{"formula": "RbGaZrBr6", "sg": "P-31c, no. 163", "xc": "r²SCAN+rVV10", "electron band mass [mₑ]": 13.00}
{"formula": "Cs4GeTe6", "sg": "P21/c, no. 14", "xc": "r²SCAN+rVV10", "electron band mass [mₑ]": 0.97}
{"formula": "BaSrMgAs2", "sg": "Cmc21", "xc": "r²SCAN+rVV10", "electron band mass [mₑ]": 0.49}
{"formula": "KCoCrSe3", "sg": "P21/m, no. 11", "xc": "DFT-r2SCAN", "electron band mass [mₑ]": 3.40}
{"formula": "CuHgF3", "sg": "P-1, no. 2", "xc": "DFT-r2SCAN", "electron band mass [mₑ]": 6.90}
{"formula": "K2YGaBr6", "sg": "R3, no. 146", "xc": "r²SCAN+rVV10", "electron band mass [mₑ]": 1.10}
{"formula": "LiScOS", "sg": "P21/c, no. 14", "xc": "DFT-r2SCAN", "electron band mass [mₑ]": 2.10}
{"formula": "Rb2PbUO6", "sg": "Fm-3m, no. 225", "xc": "DFT-r2SCAN", "electron band mass [mₑ]": 3.70}